Simulation summary

r²SCAN on HSE06 geometries predicts that Ni at a substitutional site in Si (silicon) (charge -1, spin 1/2, about Cs symmetry, nucleus: Si with 4 Si at 2.36 to 2.39 Å, 3.86 Å from the atom with the most spin, mean of 2 alike) (remark: not the lowest state that a search found; the ground state is unsure) has an integrated spin magnetization in the atom's Voronoi volume of -0.001 electrons.